Calculated properties

amorphous oxide with a metal composition of In:Ga:Zn = 2:3:1, Ga atom (bonded to 4 O; 3.51 Å from the defect) at an O vacancy (charge +2; the missing O was bonded to 2 In and 2 Ga; nearest metals Ga at 2.2 Å, In at 2.4 Å, In at 2.5 Å, Ga at 3.0 Å and Ga at 3.3 Å) by r2SCAN (remark: such values missed their lab check; a learned potential made the glass) → ⁷¹Ga quadrupolar coupling constant C_Q 22.6 MHz, EFG asymmetry parameter η 0.48
amorphous Ga2O3, Ga atom (bonded to 4 O at 1.84 to 1.86 Å) (the higher in coupling of 2 such), defect-free, quenched sample 7 by r2SCAN (remark: such values missed their lab check; a learned potential made the glass) → ⁷¹Ga quadrupolar coupling constant C_Q 11.3 MHz, EFG asymmetry parameter η 0.52